triclinic Rh2Co3Ru intermetallic in No. 2
functional: SevenNet-l3i5 (machine-learned potential)
remark: doubtful: it relaxed to a cell whose proportions differ from the given one's by over 8%
shear modulus (Hill average): 63.88 GPa
Young's modulus (Hill average): 176.6 GPa
Poisson's ratio (Hill average): 0.383
longitudinal speed of sound in a polycrystal: 5.612 km/s
transverse speed of sound in a polycrystal: 2.448 km/s
elastic Debye temperature: 354.1 K

orthorhombic zirconium palladium germanide ZrPdGe in No. 62
functional: DFT-PBEsol
shear modulus (Hill average): 85.70 GPa
Young's modulus (Hill average): 219.5 GPa
Poisson's ratio (Hill average): 0.281
longitudinal speed of sound in a polycrystal: 5.606 km/s
transverse speed of sound in a polycrystal: 3.096 km/s
elastic Debye temperature: 401.6 K

orthorhombic Y2Pt10AlGa3 intermetallic in No. 38
functional: PET-OMAD-S (machine-learned potential)
shear modulus (Hill average): 67.58 GPa
Young's modulus (Hill average): 180.3 GPa
highest zone-centre vibration of the computed cell: 314.5 cm⁻¹
energy of mixing from YPt5Al2 and YPt5Ga2 in the I4/mmm structure: 0.729 meV/atom
Poisson's ratio (Hill average): 0.334
longitudinal speed of sound in a polycrystal: 4.156 km/s

tetragonal SrAcO2I in No. 107
functional: hybrid DFT (HSE06)
shear modulus (Hill average): 14.60 GPa
Young's modulus (Hill average): 38.17 GPa
elastic constant C11: 90.74 GPa
elastic constant C12: 23.63 GPa
elastic constant C13: 14.13 GPa
elastic constant C33: 39.16 GPa

YSc4Al3N8 in R3m
functional: SevenNet-l3i5+D3(BJ) (machine-learned potential)
shear modulus (Hill average): 116.1 GPa
Young's modulus (Hill average): 294.2 GPa
elastic constant C11: 359.9 GPa
elastic constant C12: 147.5 GPa
elastic constant C13: 108.7 GPa
elastic constant C33: 448.1 GPa

Cs2PtCl2Br2 in Pmm2
functional: DFT (r2SCAN)
shear modulus (Hill average): 6.18 GPa
Young's modulus (Hill average): 15.51 GPa
Poisson's ratio (Hill average): 0.254
longitudinal speed of sound in a polycrystal: 2.134 km/s
transverse speed of sound in a polycrystal: 1.225 km/s
elastic Debye temperature: 118.7 K

Sc3Zn2Ga in P4/mmm
functional: SevenNet-l3i5 (machine-learned potential)
shear modulus (Hill average): 23.72 GPa
Young's modulus (Hill average): 64.12 GPa
elastic constant C11: 89.32 GPa
elastic constant C12: 64.32 GPa
elastic constant C13: 62.25 GPa
elastic constant C33: 91.27 GPa

monoclinic hafnium molybdenum carbide Hf2Mo2C3 in No. 12
functional: PET-OMat-S (machine-learned potential)
shear modulus (Hill average): 136.6 GPa
Young's modulus (Hill average): 338.9 GPa
Poisson's ratio (Hill average): 0.241
longitudinal speed of sound in a polycrystal: 6.089 km/s
transverse speed of sound in a polycrystal: 3.558 km/s
elastic Debye temperature: 501.4 K

orthorhombic LaY3Sb3Bi in No. 71
functional: MACE-MPA-0 (machine-learned potential)
shear modulus (Hill average): 32.70 GPa
Young's modulus (Hill average): 81.81 GPa
highest zone-centre vibration of the computed cell: 157.7 cm⁻¹
energy of mixing from La4Sb3Bi and Y4Sb3Bi in the I4/mmm structure: 16.31 meV/atom
Poisson's ratio (Hill average): 0.251
longitudinal speed of sound in a polycrystal: 3.922 km/s

monoclinic HfSn3S5Se3 in No. 6
functional: PET-MAD-S 1.6+D3(BJ) (machine-learned potential)
shear modulus (Hill average): 20.49 GPa
Young's modulus (Hill average): 51.60 GPa
Poisson's ratio (Hill average): 0.259

orthorhombic tantalum vanadium germanide TaVGe in No. 74
functional: PET-OMat-S (machine-learned potential)
shear modulus (Hill average): 77.03 GPa
Young's modulus (Hill average): 203.0 GPa
Poisson's ratio (Hill average): 0.318
longitudinal speed of sound in a polycrystal: 5.120 km/s
transverse speed of sound in a polycrystal: 2.647 km/s
elastic Debye temperature: 355.1 K

monoclinic Cd3ZnTeSe3 in No. 8
functional: Stillinger-Weber (force field)
shear modulus (Hill average): 28.93 GPa
Young's modulus (Hill average): 73.89 GPa
highest zone-centre vibration of the computed cell: 297.5 cm⁻¹
energy of mixing from Cd3ZnTe4 and Cd3ZnSe4 in the I-42m structure: 10.17 meV/atom
Poisson's ratio (Hill average): 0.277
longitudinal speed of sound in a polycrystal: 4.051 km/s

Cd3Mg2ZnSe5Te in Cm
functional: PET-MAD-S 1.6+D3(BJ) (machine-learned potential)
shear modulus (Hill average): 17.45 GPa
Young's modulus (Hill average): 46.80 GPa
highest zone-centre vibration of the computed cell: 309.6 cm⁻¹
energy of mixing from Cd3Zn3Se5Te and Cd3Mg3Se5Te in the Cm structure: 9.656 meV/atom
Poisson's ratio (Hill average): 0.341
longitudinal speed of sound in a polycrystal: 3.842 km/s

trigonal TaW4Mo intermetallic in No. 164
functional: PET-OMAD-S (machine-learned potential)
shear modulus (Hill average): 104.5 GPa
Young's modulus (Hill average): 277.7 GPa
elastic constant C11: 407.0 GPa
elastic constant C12: 201.7 GPa
elastic constant C13: 199.8 GPa
elastic constant C33: 411.8 GPa

hexagonal Y6NiSiGe in No. 174
functional: MACE-MPA-0 (machine-learned potential)
shear modulus (Hill average): 22.40 GPa
Young's modulus (Hill average): 59.68 GPa
highest zone-centre vibration of the computed cell: 208.1 cm⁻¹
energy of mixing from Y6NiSi2 and Y6NiGe2 in the P-62m structure: -0.766 meV/atom
Poisson's ratio (Hill average): 0.332
longitudinal speed of sound in a polycrystal: 4.152 km/s

TiAg4 in Immm
functional: EAM (force field)
shear modulus (Hill average): 30.20 GPa
Young's modulus (Hill average): 82.35 GPa
Poisson's ratio (Hill average): 0.363
longitudinal speed of sound in a polycrystal: 3.913 km/s
transverse speed of sound in a polycrystal: 1.813 km/s
elastic Debye temperature: 234.9 K